Calculated properties

We ran DFT-PBEsol on Cs5RbAu2Ge8 (Pm) and found that its effective mass of electrons is 1.01 mₑ.
When SnPtS4 (P2/m) is calculated with DFT-PBEsol, the effective mass of electrons is 0.47 mₑ.
When orthorhombic ordered Sc0.5In0.5N (Pmmn) is calculated with DFT (LDA), the effective mass of electrons is 0.72 mₑ.
We ran rev-vdW-DF2 on ScAgP2S6 (P-31c) and found that its effective mass of electrons is 2.63 mₑ.
We ran PBE+D3(BJ) on a two-dimensional crystal of tetragonal LiO4I (I4_1/a) (number of layers: 1) and found that its effective mass of electrons is 1.07 mₑ.
When HfZrO4 (C2/m) is calculated with GLLB-SC (remark: doubtful), the effective mass of electrons is 1.76 mₑ.
When B2NP (Cm) is calculated with GFN1-xTB (tight binding), the effective mass of electrons is 2.22 mₑ.
When tetragonal ordered BaTe0.5S0.5 (P4/mmm) is calculated with WC, the effective mass of electrons is 0.36 mₑ.
We ran DFT (LDA) on tetragonal Sn3MgO4 (I4mm) and found that its effective mass of electrons is 0.31 mₑ.
We ran DFT-PBEsol on KInS2 (I-42d) and found that its effective mass of electrons is 0.31 mₑ.
We ran mBJ on monoclinic ordered AlAs0.2Sb0.2P0.6 (Pm) and found that its effective mass of electrons is 0.33 mₑ.
We ran mBJ on monoclinic GaInScN3 (Cm) and found that its effective mass of electrons is 0.24 mₑ.
We ran DFT-PBE on rhombohedral ordered LaAl0.5Ga0.5O3 (R-3) and found that its effective mass of electrons is 2.01 mₑ.
When a two-dimensional crystal of monoclinic ordered SnPtS3.5Se0.5 (Cm) (2L) is calculated with optB88-vdW, the effective mass of electrons is 0.79 mₑ.
When monoclinic Tl2Na8Cl7FBr2 (Pm) is calculated with DFT-PBEsol, the effective mass of electrons is 1.10 mₑ.
We ran SCAN on Li4SrN2 (I41/amd) and found that its effective mass of electrons is 0.30 mₑ.
We ran DFT-r2SCAN on orthorhombic InAl2YN4 (Pmmm) and found that its effective mass of electrons is 0.18 mₑ.
We ran DFT-PBEsol on monoclinic SnHfPb4Sb2O13 (Cm) and found that its effective mass of electrons is 0.31 mₑ.
We ran DFT-PBEsol on tetragonal ordered AlAs0.25P0.25Sb0.5 (P-42m) and found that its effective mass of electrons is 0.16 mₑ.
When triclinic Ga3AlIn2N6 (P1) is calculated with DFT-PBE, the effective mass of electrons is 0.15 mₑ.
When a two-dimensional crystal of BiPb3Sb5Te12 is calculated with DFT-PBEsol, the effective mass of electrons is 0.09 mₑ.
When monoclinic Ga2GeSiO7 (Cm) is calculated with DFT-PBEsol, the effective mass of electrons is 0.32 mₑ.
When monoclinic ordered HfGe0.5Si1.5N4 (Cm) is calculated with DFT-PBE, the effective mass of electrons is 0.29 mₑ.
When PbGe3STe3 (Pm) is calculated with GLLB-SC (remark: doubtful), the effective mass of electrons is 0.50 mₑ.